PBEsol predicts that the (11-20) surface of RbBiF6 (space group R-3) (15.7 Å film) has an electron affinity of 6.7 eV.
r2SCAN+D3(BJ) gives a sheet of H3OBr (space group R3m) (2 layers) (remark: doubtful) an electron affinity of 2.7 eV.
MS-PBEl gives the (110) surface of Cs2TiF6 (space group Fm-3m) (12.7 Å film) an electron affinity of 2.7 eV.
r2SCAN predicts that a cubic radium telluride(110) slab (space group No. 225) (12.6 Å thick film) has an electron affinity of 2.2 eV.
HSE06@PBE gives a 2D sheet of monoclinic SnGeSSe (space group No. 11) (1-layer) an electron affinity of 3.6 eV.
r2SCAN predicts that the (010) surface of K2PdS2 (space group Cmc21) (11.5 Å film) has an electron affinity of 2.8 eV.
optB88-vdW predicts that a (100) surface slab of AlInSrTe4 (thickness ≈ 12 Å, indices referred to the ordered cell) has an electron affinity of 4.5 eV.
HSE06 gives the (11-20) surface of CdSnCl6 (space group R-3) (9.4 Å film) an electron affinity of 6.0 eV.
HSE06 predicts that a rhombohedral InYSe3(11-20) slab (space group No. 161) (10.6 Å thick film) has an electron affinity of 4.6 eV.
HSE06 predicts that a monoclinic Ti3Se4(010) slab (space group No. 12) (3.5 Å thick film) (remark: doubtful) has an electron affinity of 4.5 eV.
HSE06 gives an orthorhombic MgRb2CsBr5(100) slab (space group No. 71) (5.2 Å thick film) an electron affinity of 1.4 eV.
r2SCAN predicts that an orthorhombic KRbS(010) slab (space group No. 62) (9.9 Å thick film) has an electron affinity of 1.0 eV.
N12 predicts that a rhombohedral CdPb3S2Se2(10-10) slab (space group No. 166) (6.0 Å thick film) has an electron affinity of 4.1 eV.
HSE06 gives the (001) surface of Cs2Po5 (space group C2/m) (5.3 Å film) an electron affinity of 2.5 eV.
optB88-vdW gives a rhombohedral ScKSe2(11-20) slab (space group No. 160) (5.9 Å thick film) an electron affinity of 3.2 eV.
PBEsol+SOC predicts that a (10-10) surface slab of barium oxide (t ≈ 8 Å, outermost Ba atoms replaced with Sr) has an electron affinity of 1.6 eV.